First-principles data

1. reaction dmpd* → CH3C(CH)CHC(CH2)CH3* + H* on Ru(0001), dmpd: 2,4-dimethylpentadienyl: harmonic transition-state theory on r2SCAN+rVV10//rev-vdW-DF2 (remark: the same calculation in rev-vdW-DF2 missed its lab check on barriers) log10 of the forward rate constant in s⁻¹ (200 °C) 11.1, log10 of the forward rate constant in s⁻¹ (300 °C) 11.5, log10 of the forward rate constant in s⁻¹ (400 °C) 11.7, log10 of the backward rate constant in s⁻¹ (300 °C, per site at unit coverages) 7.0